Calculated properties

harmonic transition-state theory on rev-vdW-DF2 run on reaction CHC* → CH* + C* on Ru(0001) precovered with 3.9 CO per nm², surface cell area 1.02 nm² (remark: this method missed its lab check on clean surfaces' barriers) finished: log10 of the forward rate coefficient in s⁻¹ at 200 °C = 1.5, log10 of the forward rate coefficient in s⁻¹ at 300 °C = 3.5, log10 of the forward rate coefficient in s⁻¹ at 400 °C = 4.9, log10(k_rev/s⁻¹) at 300 °C, per site at unit coverages = 2.3
harmonic transition-state theory on optB88-vdW//rev-vdW-DF2 run on reaction MoCpCl* → Mo(Cp)* + Cl* on Mo(110) (remark: the same calculation in rev-vdW-DF2 missed its lab check on barriers) finished: log10 of the forward rate coefficient in s⁻¹ at 200 °C = 8.9, log10 of the forward rate coefficient in s⁻¹ at 300 °C = 9.6, log10 of the forward rate coefficient in s⁻¹ at 400 °C = 10.1, log10(k_rev/s⁻¹) at 300 °C, per site at unit coverages = 10.4